DFT results

We ran r2SCAN+rVV10 on aniline adsorbed on hydroxylated monoclinic HfO2(-111), with 2.3 terminal OH and 2.3 bridging OH per nm² (adsorbed as the whole molecule, 0.76 per square nanometre) and found that its net Bader charge of the adsorbate is 0.06 e and its ΔE_vac on adsorption is -0.56 eV.
We ran r2SCAN+rVV10 on atomic Cl adsorbed on bare tetragonal W2N(001), of the β-Mo2N type (coverage of 0.68 nm⁻²) (remark: the surface is metastable, as it has a lower form) and found that its net Bader charge of the adsorbate is -0.65 e, its adsorbate-induced work-function shift, Δφ is 0.15 eV and its modulus of the adsorbate's Hirshfeld-projected spin magnetic moment is 0.00 μB.
We ran r2SCAN+rVV10 on MeNH2 adsorbed on bare Ge(100), with buckled dimers (p(2×2)) (adsorbed as the whole molecule, 0.78 per square nanometre) and found that its net Bader charge of the adsorbate is 0.14 e and its ΔE_vac on adsorption is -0.79 eV.
We ran r2SCAN+rVV10 on tBuCOOH adsorbed on bare Mo(110) (adsorbed as the whole molecule, 0.89 per square nanometre) and found that its net Bader charge of the adsorbate is -1.03 e and its adsorbate-induced work-function shift, Δφ is -0.81 eV.
We ran r2SCAN+rVV10 on NbCl₅ adsorbed on the clean W(110) surface (adsorbed as the whole molecule, 0.88 per square nanometre) (remark: at best metastable, as a reacted form is lower in r2SCAN+rVV10) and found that its net Bader charge of the adsorbate is -1.54 e, its adsorbate-induced work-function shift, Δφ is 0.54 eV and its modulus of the adsorbate's Hirshfeld-projected spin magnetic moment is 0.87 μB.
We ran rev-vdW-DF2 on SiH3 adsorbed on Ni/Si-terminated NiSi(111) precovered with 5.2 CH3 per nm² (1.16 nm² cell) and found that its net Bader charge of the adsorbate is -0.07 e, its ΔWF on adsorption is -0.01 eV and its top harmonic vibrational frequency of the adsorbed species is 2126 cm-1.
When HCOO adsorbed on Rh(111) is calculated with rev-vdW-DF2, the net Bader charge of the adsorbate is -0.52 e, the Δφ on adsorption at 1.01 nm² per adsorbate is -0.29 eV and the top harmonic vibrational frequency of the adsorbed species is 2947 cm-1.
We ran rev-vdW-DF2 on CHCHCHCHCH adsorbed on Ni(111) and found that its net Bader charge of the adsorbate is -0.77 e, its Δφ on adsorption at 0.85 nm² per adsorbate is -1.02 eV and its top harmonic vibrational frequency of the adsorbed species is 3042 cm-1.
When the CH₃NHCH/Cu(111) adsorption system is calculated with rev-vdW-DF2, the net Bader charge of the adsorbate is 0.00 e, the Δφ on adsorption at 0.9 nm² per adsorbate is -1.34 eV and the top harmonic vibrational frequency of the adsorbed species is 3291 cm-1.
When CH2CCHC adsorbed on Ru(0001) precovered with 9.8 O per nm² (1.02 nm² cell) is calculated with rev-vdW-DF2 (remark: the layer rearranges into a higher form than its reference, and a lower one may exist), the net Bader charge of the adsorbate is -0.58 e, the ΔWF on adsorption is -0.66 eV and the top harmonic vibrational frequency of the adsorbed species is 3061 cm-1.
We ran r2SCAN+rVV10 on GaMe3 adsorbed on Si(111), with one H on each top Si atom (adsorbed as the whole molecule, 0.87 per square nanometre) and found that its net Bader charge of the adsorbate is -0.03 e and its ΔE_vac on adsorption is 0.15 eV.
When CHCHCC adsorbed on the Al/Co-terminated CoAl(110) surface is calculated with rev-vdW-DF2, the net Bader charge of the adsorbate is -1.50 e, the Δφ on adsorption at 0.91 nm² per adsorbate is -0.29 eV and the top harmonic vibrational frequency of the adsorbed species is 3016 cm-1.
When HfCl₄ on pristine TiN(111) with an outermost Ti layer (adsorbed as the whole molecule, 1.08 per square nanometre) is calculated with r2SCAN+rVV10 (remark: the program warned about an electronic state; partly dissociated, with a bond stretched by over 18%; may include a change of the slab's magnetic state; the slab's magnetism is unchecked; the slab's magnetism is probably much exaggerated; at best metastable, as a reacted form is lower in r2SCAN+rVV10), the net Bader charge of the adsorbate is -2.05 e, the adsorbate-induced work-function shift, Δφ is -0.11 eV and the modulus of the adsorbate's Hirshfeld-projected spin magnetic moment is 0.14 μB.
We ran r2SCAN+rVV10 on AlMe3 adsorbed on GaN(10-10), with one NH2 on each top Ga and one H on each top N (adsorbed as the whole molecule, 1.01 per square nanometre) and found that its net Bader charge of the adsorbate is 0.01 e and its ΔE_vac on adsorption is 1.03 eV.
When SiCl₂OH* on the Si-terminated hexagonal MoSi₂(101̄1) surface is calculated with rev-vdW-DF2, the net Bader charge of the adsorbate is -0.58 e, the Δφ on adsorption at 1.07 nm² per adsorbate is -0.01 eV and the top harmonic vibrational frequency of the adsorbed species is 3533 cm-1.
When N₂H₄ adsorbed on the β-Si₃N₄(0001) surface bearing 6.0 F and 6.0 NH groups per nm² (adsorbed as the whole molecule, 0.67 per square nanometre) is calculated with r2SCAN+rVV10, the net Bader charge of the adsorbate is 0.07 e and the ΔE_vac on adsorption is -0.52 eV.
We ran rev-vdW-DF2 on SiClN(C(CH₃)(NCH₃))(CH₃) adsorbed on Co/Si-terminated CoSi(100) and found that its net Bader charge of the adsorbate is -0.24 e, its Δφ on adsorption at 1.17 nm² per adsorbate is -1.05 eV and its top harmonic vibrational frequency of the adsorbed species is 3083 cm-1.
When HfCp2Cl2 adsorbed on α-cristobalite SiO2(101) with 4.9 single silanols per nm² (adsorbed as the whole molecule, 0.61 per square nanometre) is calculated with r2SCAN+rVV10, the net Bader charge of the adsorbate is 0.06 e and the ΔE_vac on adsorption is -0.22 eV.
When CH2 adsorbed on bare CoSi2(111), ending in a Si-Co-Si trilayer (coverage 0.91 per nm², intact) is calculated with r2SCAN+rVV10, the net Bader charge of the adsorbate is -0.90 e, the adsorbate-induced work-function shift, Δφ is -0.20 eV and the modulus of the adsorbate's Hirshfeld-projected spin magnetic moment is 0.00 μB.
We ran rev-vdW-DF2 on CH₃CCHCCH₃ on Al-terminated θ-CuAl₂(001) with 10.9 preadsorbed O atoms per nm² (surface cell area 1.46 nm²) (remark: the surface itself rearranges; the layer has a lower arrangement that the search missed; may include a further rebuilding of the surface) and found that its net Bader charge of the adsorbate is -2.07 e, its ΔWF on adsorption is 0.07 eV and its top harmonic vibrational frequency of the adsorbed species is 2982 cm-1.
We ran rev-vdW-DF2 on Al(N(CH3)2)Cp adsorbed on Al/Rh-terminated RhAl(110) and found that its net Bader charge of the adsorbate is 0.31 e, its Δφ on adsorption at 1.01 nm² per adsorbate is -0.78 eV and its top harmonic vibrational frequency of the adsorbed species is 3133 cm-1.
We ran rev-vdW-DF2 on CH₃CHC on Si-terminated HfSi(210) (b < c < a setting) and found that its net Bader charge of the adsorbate is -1.36 e, its Δφ on adsorption at 1.07 nm² per adsorbate is -0.19 eV and its top harmonic vibrational frequency of the adsorbed species is 3009 cm-1.
When HfCp(NMe2)3 adsorbed on bare NiAl(110) (adsorbed as the whole molecule, 1.08 per square nanometre) is calculated with r2SCAN+rVV10, the net Bader charge of the adsorbate is -0.18 e and the adsorbate-induced work-function shift, Δφ is -1.83 eV.
When Mo(C₆H₆)₂ on clean monoclinic WO₃(001) (adsorbed as the whole molecule, 0.92 per square nanometre) is calculated with r2SCAN+rVV10 (remark: the gap nearly closes, so it's sensitive to the cell and method), the net Bader charge of the adsorbate is 0.94 e, the ΔE_vac on adsorption is -3.39 eV and the modulus of the adsorbate's Hirshfeld-projected spin magnetic moment is 0.99 μB.
When EtOH adsorbed on bare Cu2O(111) (adsorbed as the whole molecule, 0.81 per square nanometre) is calculated with r2SCAN+rVV10, the net Bader charge of the adsorbate is 0.05 e and the ΔE_vac on adsorption is -0.66 eV.
When CH₃CH₂CHC adsorbed on the ScSi (010) face terminated by scandium and silicon (c axis shortest, b axis longest) is calculated with rev-vdW-DF2 (remark: the program warned about an electronic state), the net Bader charge of the adsorbate is -2.06 e, the Δφ on adsorption at 1.16 nm² per adsorbate is 0.07 eV and the top harmonic vibrational frequency of the adsorbed species is 3010 cm-1.
When SiH2Cl2 adsorbed on fluorinated rutile TiO2(110), with 5.2 terminal F and 5.2 bridging F per nm² (coverage 0.87 per nm², intact) is calculated with r2SCAN+rVV10 (remark: the surface is metastable, as it has a lower form; at best metastable, as a reacted form is lower in r2SCAN+rVV10), the net Bader charge of the adsorbate is 0.04 e and the ΔE_vac on adsorption is -0.17 eV.
We ran rev-vdW-DF2 on HBr(ads) on C54-TiSi₂(111) (Si-term., 8.8 Br/nm² preadsorbed) (surface cell area 1.36 nm²) (remark: the surface itself rearranges; an adsorbed state may be short-lived; the layer has a lower arrangement that the search missed; the search may have missed a lower arrangement of the layer; may include a further rebuilding of the surface; the layer is metastable) and found that its net Bader charge of the adsorbate is -0.03 e, its ΔWF on adsorption is 0.18 eV and its top harmonic vibrational frequency of the adsorbed species is 2312 cm-1.
When RuO4 adsorbed on hydroxylated wurtzite ZnO(10-10), with 3.0 terminal OH, 3.0 bridging OH and 3.0 H2O per nm² (coverage 0.75 per nm², intact) is calculated with r2SCAN+rVV10, the net Bader charge of the adsorbate is -0.08 e and the ΔE_vac on adsorption is 0.10 eV.
We ran rev-vdW-DF2 on c-[CH(SiH)CHCHCHCH] adsorbed on NbSi₂(101̄2) with Si termination and found that its net Bader charge of the adsorbate is -1.21 e, its Δφ on adsorption at 1.53 nm² per adsorbate is -0.50 eV and its top harmonic vibrational frequency of the adsorbed species is 3104 cm-1.
When hexafluoroacetylacetone (enol) adsorbed on bare Si0.5Ge0.5(100), with buckled dimers (p(2×2)) (adsorbed as the whole molecule, 0.82 per square nanometre) is calculated with r2SCAN+rVV10 (remark: one random arrangement of the alloy), the net Bader charge of the adsorbate is -1.30 e and the ΔE_vac on adsorption is 0.07 eV.
We ran rev-vdW-DF2 on Ti(C2H4)CpCl2 adsorbed on Al-terminated γ-TiAl(110) and found that its net Bader charge of the adsorbate is -1.78 e, its Δφ on adsorption at 1.83 nm² per adsorbate is 0.11 eV and its top harmonic vibrational frequency of the adsorbed species is 3152 cm-1.